- rhombohedral Sr2BN2Br [R-3m]: PET-OMAD-S (machine-learned potential) formation energy -1.49 eV/atom
- trigonal Ga2NAs [P3m1], -1.2% (0001) biaxial strain: DFT (PBEsol) D(E) averaged from about 0.2 eV below to about 0.2 eV above EF 0.143 states/eV per atom, strain energy 3.110 meV atom⁻¹, average of the two in-plane principal stresses (tension taken as positive) -2.465 GPa
- hexagonal KNaCrF6 [P6_3mc]: DFT (r2SCAN) highest spin moment of any atom 1.950 μB
- Cd4S2SeTe [Cm], +1.5% uniaxial strain along [010]: DFT (PBEsol) volume 27.9 Å³ per atom
- monoclinic Y3Sc2InN6 [Pm]: DFT (PBEsol) formation energy -1.57 eV/atom
- HgZnSSe [P3m1], +0.5% biaxial strain in the (11-20) plane: DFT (PBEsol) strain energy 0.298 meV atom⁻¹, average of the two in-plane principal stresses (tension taken as positive) 0.466 GPa
- trigonal Mg2SSe [P3m1], external pressure of 4 GPa: mBJ electron band mass 0.32 m_e
- trigonal Cd5HgS2Se4 [P3m1]: DFT (PBEsol) ρ 5.813 g/cm^3, mean nearest-neighbour (NN) spacing 2.590 Å, unit cell dimension a 4.255 Å, cell length c 20.82 Å, average Hg-site bond length (4 nearest neighbors) 2.640 Å
- orthorhombic MoW2O9 [Cmmm]: DFT (r2SCAN) unit cell dimension a 7.383 Å, length of lattice vector b 12.78 Å, cell length c 3.795 Å, ρ 5.638 g/cm^3, mean nearest-neighbour (NN) spacing 1.898 Å
- Hf2TiS6, sheet: TPSS IP 6.18 eV
- α-Zr [P63/mmc], -1.5% biaxial strain in the (10-10) plane: DFT (PBE) cell length c 5.096 Å, ρ 6.608 g/cm^3, mean nearest-neighbour (NN) spacing 3.132 Å, shortest Zr–neighbor distance in the first coordination shell 3.132 Å, maximum distance from Zr to its first-shell neighbors 3.248 Å, (10-10) out-of-plane strain 1.554 %; vs experiment: unstrained Zr (hexagonal, P63/mmc): a = 3.23, c = 5.13 Å; unstrained Zr (α, hcp, P63/mmc): density 6.5 g/cm³ (298 K)
- germanium monosulfide, sheet, +1% in-plane biaxial strain: DFT (PBE) mean nearest-neighbour (NN) spacing 2.421 Å, separation of the outermost nuclei along the surface normal 2.559 Å, shortest S–neighbor distance in the first coordination shell 2.421 Å, maximum distance from S to its first-shell neighbors 2.477 Å
- cubic Al3GaSb4 [P-43m], with the lattice vectors of Al3GaBi4: PBEsol0 calculated direct gap Eg,dir 1.714 eV
- orthorhombic Na2NiVF7 [Imma]: PBE+U magnetic moment 0.00 Bohr magnetons per atom
- cubic LiMn3Fe4O12 [Im-3]: PBE+U formation energy -1.71 eV/atom
- rhombohedral In2CO [R-3m], uniaxial strain ε = -2.4% along [0001]: revTPSS D(E) averaged from about 0.2 eV below to about 0.2 eV above EF 0.180 states/eV per atom, average electron speed at the Fermi level 4.848 10⁵ m/s